DFT results

| compound | space group | system | method | result |
|---|---|---|---|---|
| Cl6In2Zr | P-31m, trigonal | - | r²SCAN | hole mass (harmonic mean over directions) 0.620 m_e |
| AlCu2FeO4 | P312, trigonal | - | HSE06 | net magnetic moment 0.6 μB per atom |
| CCuNO | Pm, monoclinic | - | evGW0@r²SCAN | onset of strong absorption (10 per μm) 2.510 eV; reflectance at 589 nm 22.91 %; refractive index at 589 nm 2.837; extinction coefficient at 589 nm 0.005; refractive index at 193 nm 1.888; extinction coefficient at 193 nm 1.632 |
| Co2In2Pd3 | C2/m, monoclinic | +1.5% biaxial strain parallel to (100) | PBEsol | net magnetic moment 0.5 μB per atom |